Simulation summary

WOCl4 adsorbed on bare Co(0001) (coverage 1.19 per nm², intact) was studied in r²SCAN+rVV10 (remark: partly dissociated, with a bond stretched by over 18%; at best metastable, as a reacted form is lower in r2SCAN+rVV10), where its closest bonding distance of adsorbate W to surface Co equals 2.52 angstrom, its closest bonding distance of adsorbate Cl to surface Co equals 2.31 angstrom, its closest bonding distance of adsorbate O to surface Co equals 2.08 angstrom, its largest W-Cl bond length change upon adsorption equals 0.536 angstrom and its largest W-O bond length change upon adsorption equals 0.058 angstrom.